compound & symmetry & functional & result \\
\hline
Ba3RuN3 & P63/m & HSE & calculated lowest direct bandgap 0.50 eV \\
Sr2Pd3Sn4 & Fmmm & r²SCAN & mean Bader charge on strontium atoms 1.37 e; mean Bader charge on palladium atoms -0.75 e; mean Bader charge on tin atoms -0.13 e \\